* 4H-SiC–a-Hf$_{0.9}$P$_{0.1}$O$_{2.05}$ interface: r²SCAN with hybrid band edges (remark: a learned potential made the glass; this method failed a lab check: barrier for electrons) electron barrier height 1.073 eV
* Fm-3m barium selenide (100) on a R-3m yttrium oxyfluoride (0001) substrate: r²SCAN+rVV10 ideal work of separation 0.36 J/m2, shortest interatomic distance across the interface 2.77 Å, dipole-induced potential shift at the interface -0.07 eV
* SiGe(110) contacted by YRh$_2$: r²SCAN with HSE06 band edges (remark: this method failed its lab check) barrier height Φ$_{Bn}$ 0.61 eV, barrier height Φ$_{Bp}$ 0.42 eV
* I4/mmm tungsten disilicide (001)/P6$_3$mc cadmium selenide (11-20) Schottky contact: r²SCAN+rVV10 with HSE06 band edges (remark: this method failed a lab check: a barrier's change between two metals on one substrate) barrier height Φ$_{Bn}$ 0.10 eV, barrier height Φ$_{Bp}$ 1.36 eV
* zinc telluride (110) contacted by dinickel silicide: r2SCAN meta-GGA interfacial energy 1.52 J/m2
* silver(001) coating on gallium oxide (01−12) (corundum type): r²SCAN+rVV10 with HSE06 band edges barrier height Φ$_{Bn}$ 1.15 eV
* P4/nmm CuMnAs(110) on 4H SiC(0001)A: r²SCAN+rVV10 (remark: this method failed a lab check: work of separation) ideal work of separation 2.66 J/m2
* Pm-3m lanthanum aluminate (110) (distorted by relaxation) on an Im-3m tungsten(110) substrate: r²SCAN+rVV10 (remark: this method missed its lab check) film's static dielectric constant along the surface normal 27.5